HSE06@PBE predicts that GaIn$_2$P$_3$ (Imm2) has a calculated E$_g$^dir of 1.610 eV.
HSE06@PBE predicts that W2MoO9 (Cmmm) (+1% uniaxial strain along [010]) has a calculated E$_g$^dir of 2.583 eV.
rev-vdW-DF2 gives InO$_6$Sc$_3$ (Pm) (at 2 GPa) a calculated E$_g$^dir of 2.632 eV.
DFT-PBE gives Cs$_3$F$_7$Ti (P4/mbm) (+2.4% biaxial strain in the (001) plane, other dimensions held) a calculated E$_g$^dir of 3.198 eV.
HSE06@PBE gives ordered Hg$_{0.25}$Zn$_{0.75}$S (P$\bar{4}$m2) (+2.4% biaxial strain in the (001) plane, other dimensions held) a calculated E$_g$^dir of 2.118 eV.
HSE06@PBE predicts that Ge$_2$N$_4$Si (I$\bar{4}$2d) has a calculated E$_g$^dir of 3.916 eV.
DFT-HSE06 predicts that LiNbS$_3$ (R3c) has a calculated E$_g$^dir of 1.588 eV.
Experimentally, GaAs (F-43m) at ambient pressure has a band gap of 1.43 eV (bulk). DFT-HSE06 gives SC16 GaAs (Pa-3) (at 4 GPa) a calculated E$_g$^dir of 0.178 eV.
GW (G₀W₀@PBE) predicts that La$_2$S$_2$Te (I4/mmm) has a calculated E$_g$^dir of 1.918 eV.
In experiments on unstrained Ga4Se7Sn (monoclinic, Pc), the band gap is 2.55 eV (single crystal). DFT-r2SCAN predicts that Ga$_4$Se$_7$Sn (Pc) (+1% uniaxial strain along [001], other dimensions held) has a calculated E$_g$^dir of 2.143 eV.
HSE06@PBE gives Cs4BaBr6 (R-3c) a calculated E$_g$^dir of 5.376 eV.
HSE06@PBE gives ordered Sn$_{0.25}$Ge$_{0.75}$Se (Pm) a calculated E$_g$^dir of 1.307 eV.
HSE06@PBE predicts that HfO$_6$SnZn$_2$ (R3) has a calculated E$_g$^dir of 4.307 eV.
HSE06+D3(BJ)+SOC predicts that AsCaISr (Pmm2) (on the lattice of SrCaPI) has a calculated E$_g$^dir of 1.738 eV.
DFT-PBEsol predicts that InAlSb2 (P-4m2) (+0.5% uniaxial strain along [100]) has a calculated E$_g$^dir of 0.457 eV.
WC predicts that AsGaInP (Cm) (remark: doubtful: the gap is so narrow that the bands may be crossed or inverted) has a calculated E$_g$^dir of 0.134 eV.